Computed values

1. additional S atom in a-Ti35Al15N50, ensemble average over cells, no zero-point contribution: RPBE on rescaled r²SCAN geometries (remark: not checked against measurements; the glass itself settled at a saddle, which makes this unsure; an unconverged hop may be higher; one hop may have a higher saddle; for H in metallic glasses such barriers are mostly above the measured ones; a learned potential made the glass) activation energy for permeation per atom relative to triplet S2 gas 2.08 eV
2. additional S atom in a-Ru50Ta50, in one cell, at the highest saddle of the easiest endless path, with nearby atoms Ru 2.25, Ta 2.30, Ta 2.35, Ta 2.37, Ru 2.38, Ta 2.71 Å away, without zero-point energy: DFT-r2SCAN (remark: not checked against measurements; for H in metallic glasses such barriers are mostly above the measured ones; a learned potential made the glass) activation energy for permeation per atom relative to triplet S2 gas 0.61 eV, activation energy of the diffusion coefficient 2.67 eV